crystal	space group	system	functional	remark	electron affinity [eV]	expt.
PbGeSSe(100) surface	Pmn2_1	8.1 Å thin film	revTPSS	-	3.66	-
rock-salt barium selenide(001) surface	Fm-3m	6.6 Å thin film	TPSS	-	2.01	BaSe (cubic, Fm-3m): electron affinity = 0.95 eV (298 K)
α-MoO3	Pnma	sheet, 1 layer	vdW-DF2	-	7.04	MoO3 (Pnma): electron affinity = 6.4 eV
lanthanum copper oxyselenide (LaCuOSe)	P4/nmm	(100) facet, 8.0 Å thin film	HSE06	-	1.85	-
thallium gallium diselenide (TlGaSe2)	I4/mcm	(100) facet, 7.8 Å thin film	r2SCAN	-	4.78	-
HfTiO4	Pmma	(100) surface, 5.8 Å film	WC	-	4.42	-
4H-SiC	P63mc	(10-10) surface, 5.4 Å film, hydrogen-capped	HSE06@PBE	-	1.52	-
β-mercury sulfide(110) surface	-	18.7 Å thin film	PBE+D3	-	5.21	-
silica (SiO2)	-	slab model of the (001) surface, thickness ~7 Å, Se replacing the outermost O atoms	PBE+D3	-	4.03	-
TiCrBr2Cl4	-	two-dimensional structure	PBE	-	4.93	-
WMo2S6	-	neutral sulfur-site vacancy (VS) in a sheet, cell size N_atoms = 36	HSE06@PBE	-	4.22	-
reidite (zirconium silicate)	-	(001) facet, 7.8 Å thin film	PBEsol	-	3.30	-
R8 silicon(10-10) surface	-	H-terminated 8.9 Å slab	HSE06	-	3.64	-
AgAlTe2	R-3m	(11-20) surface, 4.1 Å film	r2SCAN	-	3.32	-
Hg5Se4Te(100) surface	I-4m2	4.4 Å thin film	PBEsol	-	4.18	-
Sb6STe8	C2/m	sheet, 2 layers	PBE+D3(BJ)	-	4.32	-
WMoTe4	Cm	two-dimensional structure, 1 layer thick	HSEsol	-	3.74	-
AlN	F-43m	(110) surface, 20.1 Å film	HSE06@PBE	-	2.47	AlN (phase not stated): electron affinity = 1.9 eV (clean surface, approximate)
InGaO3(0001) surface	R-3	14.1 Å thin film	HSE06@PBE	-	4.17	-
Ga2AlAs3(010) surface	Imm2	6.0 Å thin film	PBE	-	4.95	-
SnSSe	P6_3mc	two-dimensional structure, 2 layers thick	optB86b-vdW	doubtful	5.70	-
ZnSe	-	(110) film, about 12 Å thick	HSE06	-	3.66	-
2H-tungsten ditelluride	P6_3/mmc	two-dimensional structure, 4 layers thick	r2SCAN	-	3.73	-
BiSc3Se2Te3S	-	two-dimensional structure	LDA	doubtful	5.32	-
Mg3Br5Cl	-	two-dimensional structure	r2SCAN+D3(BJ)	-	1.82	-
HgZnS2(11-20) surface	P3m1	8.0 Å thin film	PBE	-	4.45	-
potassium chloride (KCl)	-	slab model of the (110) surface, around 9 Å in thickness	PBEsol	-	1.39	-
zinc-blende GaP	F-43m	(110) surface, 5.8 Å film	HSE06@PBE	-	4.81	electron affinity = 3.45 eV (single crystal, (110) face, cleaved surface, approximate preliminary value, photoemission)
t-zirconia(100) surface	-	7.2 Å thin film	PBE	-	2.37	ZrO2 (phase not stated): electron affinity = 2.5 eV
SnGe2S3Se3	P31m	two-dimensional structure, 2 layers thick	HSE06@PBE	doubtful	5.20	-
HfZrSe4	C2/m	two-dimensional structure, 4 layers thick	PBE+D3(BJ)	-	5.21	-
tin monoxide (SnO)	Pmn2_1	two-dimensional structure, 3 layers thick	PBE+D3(BJ)	-	3.29	SnO (P4/nmm): electron affinity = 3.8 eV (printed film about 4 nm thick, UPS)